Simulation summary

| formula | symmetry | system | method | remark | result |
|---|---|---|---|---|---|
| TaSSe | P6_3mc | 2D form, 4-layer stack | SCAN | doubtful | electron work function 5.7 eV |
| TlPbBr3 | Pnma | - | r²SCAN | - | calculated band gap 3.1 eV |
| Sn2Si3GeN8 | Pm | neutral N vacancy (site 3 of 8), 28-atom cell, from the pure elements | PET-OMat-S (machine-learned potential) | - | formation energy 3.0 eV |
| (11-20) Hg2STe surface | R3m | 4.4 Å thick film | PBEsol | - | EA 4.0 eV |
| (10-10) 1T-platinum ditelluride surface | - | 10.5 Å thick film | PBE | - | density of states within about 0.2 eV of the Fermi energy 0.329 states/eV per atom |
| Ta10Ge3Si3 | Fmm2 | neutral Ta vacancy (next to 2 Ge, 3 Si and 6 Ta), 32-atom cell, from the pure elements | MACE-MPA-0 (machine-learned potential) | - | formation energy 2.7 eV |
| GaAlBi2 | P3m1 | - | r²SCAN | - | density of states within about 0.4 eV of the Fermi energy 0.044 states/eV per atom |
| Mo2Co2NiSi4 | P3m1 | - | PBEsol | - | elastic tensor component C33 333.9 GPa; elastic tensor component C44 58.62 GPa |
| GeBi2Te4 | - | 2D form, biaxially strained in-plane by +3% | PBE | doubtful | EA 4.7 eV |
| (110) VNiSi surface | F-43m | 3.8 Å thick film | MACE-MPA-0 (machine-learned potential) | - | surface energy per unit area 1.8 J/m² |
| (110) HfTiN2 surface | P4/mmm | 8.8 Å thick film | PBEsol | - | surface energy per unit area 1.6 J/m² |
| Ga2Al3P3As2 | Imm2 | - | PET-MAD-S 1.6 (machine-learned potential) | without LO-TO splitting | highest phonon wavenumber at q = 0 (without LO–TO splitting) 427 1/cm |
| TiNbRu4Al2 | P4/mmm | Ga incorporated on the Al sublattice (site 1 of 2), on 1 of 8 sublattice sites | PET-OMat-S (machine-learned potential) | - | ΔE_sub 0.6 eV |
| CdIn2Se4 (cadmium indium selenide) | I-42m | (101) face, 15.9 Å thick film | PBE | - | surface energy per unit area 0.4 J/m² |
| (110) Li2IrGa surface | F-43m | 10.5 Å thick film | PBE | - | electron work function 3.8 eV |
| Zr2Ti3Nb | P-6m2 | - | LDA (VWN) | - | density of states within about 0.4 eV of the Fermi energy 1.351 states/eV per atom |